DFT results

- AlAsInP (R3m, #160), +2% biaxial strain in the (0001) plane: PBEsol a 4.156 Å, c 19.87 Å, theoretical density 4.151 g/cm^3, mean nearest-neighbor separation 2.484 Å, shortest In nearest-neighbour distance 2.556 Å, longest In–X distance (X = first-shell neighbor) 2.590 Å
- AgIr3Ni2 (P3m1, #156), on the lattice of RuIr3Ni2: RPBE D(E) averaged from about 0.2 eV below to about 0.2 eV above EF 1.244 states/eV per atom, spin polarization around the Fermi energy -7.87 %, largest local spin magnetic moment μ_spin 0.737 μ_B